Simulation summary

[HSE06 on r2SCAN geometries] a-InGaZnO4, O atom (bonded to 2 Ga and 1 Zn; 3.28 Å from the defect) at an O vacancy (charge 0; the missing O was bonded to 1 In and 2 Ga; nearest metals Ga at 1.6 Å, Ga at 1.8 Å, In at 2.3 Å, Zn at 2.9 Å and Zn at 3.0 Å) (remark: such values missed their lab check; a learned potential made the glass): nuclear quadrupole coupling constant C_Q of ¹⁷O = 4.82 MHz